Computed values

According to HSE, interstitial S in rutile GeO2 (P42/mnm) (in the lowest form on its migration path) (remark: a rival form or path lies close; not checked against measurements) has a V_rel (q = +2, E_F = VBM) of 20.2 Å^3 and a trace of the relaxation volume tensor for q = +2, E_F at the CBM of 37.1 Å^3.
At the HSE level, the point defect Ni_La in hexagonal lanthanum oxide (P-3m1, no. 164) (charge +1, spin 2, about Cs symmetry, nucleus: La with 7 O at 2.37 to 2.76 Å, 3.93 Å from the atom with the most spin, mean of 2 alike) (remark: a lower, rearranged state exists) shows a Voronoi spin population of the atom of 0.004 electrons, a PAW-sphere p spin population of the atom of 0.001 electrons, a d-projected spin magnetization within the atom's PAW sphere of 0.001 electrons and a N_f↑ − N_f↓ in the atom's PAW sphere of 0.001 electrons.
According to RPBE//r2SCAN+rVV10, the reaction GeH4 → GeH3* + H* (dissociative adsorption) on bare Al(111) surface (1.10 nm² cell) (remark: r2SCAN+rVV10 missed its lab check on barriers) has a barrier height referenced to the adsorbed state of 0.80 eV, a saddle-point energy relative to the separated reactants of 0.88 eV, a reverse activation energy of 0.51 eV and an overall energy barrier (largest rise from any state to a later one) of 0.88 eV.
At the PBEsol on HSE06 geometries level, N on O's site next to N on O's site in InGaZnO4 (P2/m) (Ga and Zn ordered in rows, charge -1, spin 1/2, on the O site with 2 Ga and 2 Zn at a mean 2.03 Å and the O site with 2 Ga and 2 Zn at a mean 2.03 Å, about C1 symmetry, nucleus: In with 6 O at 2.15 to 2.22 Å, 3.23 Å from the atom with the most spin) (remark: the isotropic part lacks core polarization) shows a Fermi contact hyperfine parameter a of ¹¹⁵In of -22.8 MHz and an axial component of the ¹¹⁵In hyperfine tensor, (A∥ − a_iso)/2 of -0.16 MHz.
At the LC-ωPBE-D3(BJ)/SMD//B3LYP-D4 level, H3O⁺-assisted scission of the Hf–O bond of Hf(OH)3–OAl(OH)2(H2O), a cluster model of doped or mixed HfO2, by HF in aqueous solution (3 further explicit waters, etchant at 1 mol/L, its parts already together, a path on which the metal first binds the new group) (remark: this method missed its lab check; the metal has fewer neighbors than in many solids, so may react far more easily than its film; the metal may hold too few waters; ωB97M-V's barriers on metals are below measured ones; forms with a further bridge, which can be much lower, were left out) shows a Gibbs free energy barrier at 25 °C (largest rise from the reactants or any preceding minimum) of 51.1 kJ mol⁻¹ and a log10 of the Eyring rate constant per bond (s⁻¹) at 25 °C and 1 M preassociated etchant of 3.8.
At the HSE06 on r2SCAN geometries level, an O atom (bonded to 1 Ga and 2 Zn; 3.80 Å from the defect) at interstitial H (charge -1; as a hydroxyl; nearest metals Zn at 2.2 Å, Zn at 2.4 Å, Ga at 2.5 Å, Ga at 3.0 Å and Ga at 3.0 Å) in amorphous Ga-Zn oxide (Ga:Zn = 1:1) (remark: such values missed their lab check; a learned potential made the glass; metals trap two of the electrons; includes a lasting rearrangement of the glass) shows a ¹⁷O NMR quadrupolar coupling parameter C_Q of 5.65 MHz.
According to HSE06 on r2SCAN geometries, an extra K atom in amorphous HfSiO4 (Fermi level at mid-gap) (remark: not checked against measurements; a learned potential made the glass) has a preferred charge state of 1 e.
According to optB88-vdW//rev-vdW-DF2, the decomposition of adsorbed Al(acac)(CH3)2 to adsorbed Al(CH3)2 and an adsorbed acetylacetonate ligand on the Al/Ru-terminated (110) surface of RuAl (acac: acetylacetonate) (remark: the same calculation in rev-vdW-DF2 missed its lab check) has a reaction barrier measured from the adsorbed reactant of 1.33 eV and an apparent activation barrier, referenced to the gas-phase reactant of -0.95 eV.
According to HSE06 ΔSCF on r2SCAN geometries, an In atom (neighbours O at 2.06, 2.09, 2.12, 2.19 and 2.44 Å; nearest metal Ga at 3.40 Å; 2.34 Å from the defect) at an O vacancy (charge +2; the missing O was bonded to 2 In and 2 Zn; nearest metals In at 2.3 Å, In at 2.6 Å, Zn at 2.7 Å, Zn at 3.0 Å and Zn at 3.1 Å) in amorphous In-Ga-Zn oxide (In:Ga:Zn = 2:1:3) (remark: not checked against measurements; a learned potential made the glass; without the cell's charged background, about 0.2 eV higher per unit of positive charge) has an In 3d BE shift vs. mean In BE of the defect-free film of 0.38 eV.
According to HSE, the point defect Ag_Ti in rutile titanium dioxide (P4_2/mnm, no. 136) (charge -2, spin 1/2, about C2h symmetry, nucleus: Ti with 6 O at 1.81 to 2.03 Å, 2.95 Å from the atom with the most spin, mean of 2 alike) (remark: not checked against measurements) has a quadrupole coupling constant eQV_zz/h for titanium-47 of 29.8 MHz and an asymmetry of the EFG tensor of 0.75.
At the LAK with a full core hole on r2SCAN geometries level, an O atom (of a hydroxyl; neighbours Zn at 2.00 Å (which has 4 O), Zn at 2.05 Å (4 O), Zn at 2.34 Å (5 O); H at 0.981 Å; 0.98 Å from the defect) at interstitial H (charge +1; as a hydroxyl; nearest metals Zn at 2.3 Å, Zn at 2.4 Å, Ga at 2.6 Å, Zn at 2.7 Å and Zn at 3.1 Å) in a-GaZnO (Ga:Zn = 1:2) (remark: such values missed their lab check; a learned potential made the glass; includes a lasting rearrangement of the glass) shows a defect-induced shift of the same atom's O K-edge onset of 1.50 eV and a defect-induced shift of the same atom's O K-edge absorption centroid of 0.76 eV.
At the rev-vdW-DF2 level, SiCl3OC(CH3)(CHC(CH3)(O)) adsorbed on Ni/Si-terminated NiSi(010) (axes b < a < c) (remark: this method missed its lab check on binding energies; a lower, chelated state may have been missed) shows a harmonic free energy of adsorption at 10 Pa and 200 °C of -0.85 eV, a harmonic free energy of adsorption at 10 Pa and 300 °C of -0.52 eV and a harmonic free energy of adsorption at 10 Pa and 400 °C of -0.20 eV.
According to HSE, a nearest-neighbor W_Hf–Al_Hf pair in monoclinic hafnium oxide (charge -1, spin 1, about C1 symmetry, nucleus: Hf with 7 O at 2.03 to 2.26 Å, 3.57 Å from the atom with the most spin) has a Voronoi spin population of the atom of 0.003 electrons and a d-projected spin magnetization within the atom's PAW sphere of 0.002 electrons.
According to RPBE, a threefold-coordinated Ge atom with one dangling bond and three Ge neighbours, near the interface between GeO2 and Ge(110) (0.9 Å into the Ge from interface 1, total charge 0, reaction: Ge• + H2 → Ge-H + H) (remark: one path at one site in one model; the released atom ends up bonded, not free; may include a change elsewhere in the stack; not checked against measurements) has a forward energy barrier of 0.72 eV, a reverse activation energy of 0.37 eV and an E_FS − E_IS of 0.35 eV.
At the HISS level, the point defect Ta_Cd in zinc-blende cadmium telluride (F-43m, no. 216) (net spin 1 μB at charge +2 and 2 μB at charge +1) (remark: such values missed their lab check) shows an emission linewidth at 0 K for electron capture by the +2 charge state of 0.16 eV.
According to r2SCAN on PBEsol geometries, W randomly substituted for Ti in titanium disilicide (TiSi2) (Fddd, no. 70) (2.9 per 100 lattice sites, or 9% of the Ti sites) has an approximate Ti share of the projected DOS at the Fermi level of 77 %, an approximate Si share of the projected DOS at the Fermi level of 17 % and an approximate W share of the projected DOS at the Fermi level of 6 %.
At the r2SCAN+rVV10 level, the reaction ZrBr* + 3 F* → Zr vacancy + ZrF3Br(g) at a top Zr atom (originally bonded to 6 F) on amorphous ZrF4 (1.39 nm² cell) (remark: not checked against measurements; one site of one small amorphous model) shows an etch product desorption energy of 2.91 eV.
According to r²SCAN, gallium antimonide (GaSb) (F-43m, no. 216) (under a constant hydrostatic tension of 2 GPa, in tension along [100], other stresses relaxed, stress and strain counted from the hydrostatic state) has a transverse strain ε_⊥ orthogonal to [010] and the load under an applied tensile strain of 15% of -2.6 %, a transverse strain ε_⊥ orthogonal to [010] and the load under an applied tensile strain of 17.5% of -2.8 %, a transverse strain ε_⊥ orthogonal to [010] and the load under an applied tensile strain of 20% of -3.0 %, a transverse strain ε_⊥ orthogonal to [010] and the load under an applied tensile strain of 22.5% of -3.3 %, a transverse strain ε_⊥ orthogonal to [010] and the load under an applied tensile strain of 25% of -3.6 % and a transverse strain ε_⊥ orthogonal to [010] and the load under an applied tensile strain of 27.5% of -3.9 %.
At the harmonic transition-state theory on rev-vdW-DF2 level, the step SiHCl3* → SiHCl2* + Cl* on Cp-precovered CoSi(100) (Co/Si termination, 1.9 Cp nm⁻²) (1.56 nm² cell) (remark: this method missed its lab check on clean surfaces' barriers; any barrier to entering the layer is left out; DFT didn't follow the whole path) shows a log10 of the reactive uptake coefficient at 300 °C, excluding site blocking by the layer of -0.7.
At the HSE level, the point defect Au_Ga in zinc-blende gallium arsenide (F-43m, no. 216) (charge +1, spin 3/2, about C3v symmetry, nucleus: As with 4 Ga at 2.45 to 2.46 Å, 6.21 Å from the atom with the most spin, mean of 3 alike) (remark: the ground state is unsure; the isotropic part lacks core polarization; in a test radical the isotropic part was over 25% off the all-electron value) shows a ⁷⁵As A-tensor principal value closest to zero of 6.36 MHz, a ⁷⁵As A-tensor principal value (second largest in magnitude) of 6.68 MHz and an arsenic-75 hyperfine tensor eigenvalue with the largest absolute value of 20.3 MHz.
According to PBEsol on r2SCAN geometries, interstitial Ti (Ti_i) diffusion in dimolybdenum carbide (Mo2C) (Pbcn, no. 60) (axes a < c < b) (remark: not checked against measurements) has a migration barrier E_m (∥ [001]) of 1.03 eV, an activation energy for migration in three dimensions of 1.28 eV and a highest saddle-point energy along the Ti diffusion path relative to bulk Ti of 5.16 eV.
According to PBE0-D3(BJ)/SMD//B3LYP-D4, the aqueous oxidation of the Si-Si bond of Si(OH)3-SiH2CH3 (a cluster model of carbon-doped silicon) by H2O2 (3 further explicit waters, etchant at 1 mol/L, multistep oxidation) (remark: this method missed its lab check; the change with temperature is unreliable) has a log10 k (Eyring, per bond, k in s⁻¹, 80 °C, 1 M etchant) of -2.2.
At the HSE level, H_i in the interfacial region of Si3N4 on Si(111) (0.3 Å into the Si from interface 1, bonded to 1 N at charge +1, bonded to 1 Si at charge -1) (remark: one site in one model; one charge is only metastable; its depth differs with its charge; this method missed its lab check) shows a (+1/-1) charge transition level above the a-Si3N4 VBM of 2.98 eV and a trap depth below the conduction band of amorphous Si3N4, +1/-1 transition of 1.47 eV.
According to LAK on r2SCAN geometries, SiGe (F-43m) with Be on 3.12% of the Si sites (7.3×10²⁰ cm⁻³) (ordered alloy, periodic array of neutral dopants, at the undoped r2SCAN lattice, no spin-orbit coupling) (remark: the same calculation in HSE06 missed its lab check) has an optical m* (undoped host, RBA, same hole density p) of 0.363 m0 and an unscreened plasma frequency ħω_p (rigid-band model of the undoped host, same hole density) of 2.36 eV.
At the HSE06 on r2SCAN geometries level, an O atom (bonded to 3 Ga; 2.55 Å from the defect) at an O vacancy (charge 0; the missing O was bonded to 2 Ga and 1 Zn; nearest metals Ga at 1.6 Å, Zn at 1.8 Å, Ga at 2.3 Å, Ga at 2.5 Å and Zn at 3.4 Å) in a-GaZnO (Ga:Zn = 2:1) (remark: such values missed their lab check; a learned potential made the glass) shows a ¹⁷O NMR quadrupolar coupling parameter C_Q of 5.86 MHz.
According to harmonic transition-state theory on rev-vdW-DF2, the reaction Si3H8* → SiH3SiH2SiH2* + H* on Si-terminated PtSi(011) (axes b < a < c) precovered with 3.8 CH3 per nm² (1.58 nm² cell) (remark: this method missed its lab check on clean surfaces' barriers; any barrier to entering the layer is left out) has a log10 of the reactive uptake coefficient at 300 °C, excluding site blocking by the layer of -3.7.
At the ωB97M-V//r2SCAN+rVV10 level, the reaction Ni* + 2 HCl(g) + pyridine(g) → Ni vacancy holding 2 H + NiCl2(py)(g) (py = pyridine) at a top Ni atom (originally bonded to 5 O) on clean (100) surface of NiO (1.38 nm² cell) (remark: not checked against measurements) shows a ΔE_overall per atom removed of -0.61 eV.
At the transition-state theory on HSE06-D3(BJ)//r2SCAN+rVV10 level, the etch step (*O)SiF3 + Cl(g) → *O• + SiClF3(g) (Cl• breaking the last Si-O back bond, from the Si side; once the site has reacted with 1 HF) on amorphous SiO2 with 4.1 F per nm² (at a site where one Si atom starts bonded to F at 1.56, F at 1.56, F at 1.57, O at 1.60 Å, 1.45 nm² cell) (remark: this method missed its lab check on barriers; one patch of a glass that a learned potential made; one site of one small amorphous model; semilocal DFT tends to lower or remove radicals' barriers; the products lie above the transition state; the surface is metastable, as it has a lower form; without the halogen atom's spin-orbit coupling) shows a log10 of the gas-surface reaction rate per open site in s⁻¹ at 1 Torr and 25 °C, gas phase as the initial state of -12.7, a log10 of the gas-surface reaction rate per open site in s⁻¹ at 1 Torr and 250 °C, gas phase as the initial state of -5.6 and a log10 of the gas-surface reaction rate per open site in s⁻¹ at 1 Torr and 600 °C, gas phase as the initial state of -1.7.
According to r²SCAN, a Zn atom (bonded to 4 O; 3.73 Å from the defect) at an O vacancy (charge +2; the missing O was bonded to 2 Ga and 2 Zn; nearest metals Ga at 2.1 Å, Zn at 2.2 Å, Zn at 2.5 Å, Ga at 2.6 Å and Ga at 3.4 Å) in amorphous In-Ga-Zn oxide (In:Ga:Zn = 1:2:1) (remark: not checked against measurements; a learned potential made the glass; without the cell's charged background, about 0.2 eV higher per unit of positive charge; with the core hole its sign may differ) has an initial-state zinc 1s core-electron binding energy minus its mean value in the film without defects of 0.45 eV and a Zn 1s binding energy shift without final-state effects, relative to the same atom in the absence of the defect of 0.03 eV.
According to r2SCAN-D4/SMD//B3LYP-D4, Si(SiH3)3-Cl + OH⁻ (Si-Cl cleavage in water, cluster model of halogen-etched Si) (6 further explicit waters, etchant at 1 mol/L, direct path with no adduct) (remark: this method missed its lab check; the change with temperature is unreliable; rough, as its top isn't a saddle) has a log10 k (Eyring, per bond, k in s⁻¹, 80 °C, 1 M etchant) of 6.9.
According to TASK on r2SCAN geometries, rutile GeO2 (P42/mnm) with Ta on 2.08% of the Ge sites (7.5×10²⁰ cm⁻³) (periodic array of neutral dopants, at the undoped r2SCAN lattice, no spin-orbit coupling) (remark: not checked against measurements) has a valence-band shift ΔE_v relative to the undoped crystal, aligned at the host cores of -0.011 eV, a remaining spectral weight at the top of the valence band of 99 %, a fraction of the valence band edge state on tantalum of 0.0 %, a VBM exchange splitting ΔE_ex (minority − majority) of -0.002 eV, a host-core-aligned shift of the conduction band minimum (CBM) with doping of 0.101 eV and a remaining spectral weight at the bottom of the conduction band of 84 %.
According to HSE06 on r2SCAN geometries, a Ga atom (bonded to 4 O; 3.04 Å from the defect) at interstitial H (charge -1; as H on metal; nearest metals Ga at 1.5 Å, Ga at 2.5 Å, Ga at 2.8 Å, Ga at 3.0 Å and Ga at 3.2 Å) in a-Ga2O3 (remark: such values missed their lab check; a learned potential made the glass; usually not the lowest form at this charge; includes a lasting rearrangement of the glass) has a quadrupole interaction constant C_Q of the ⁷¹Ga nucleus of -7.4 MHz.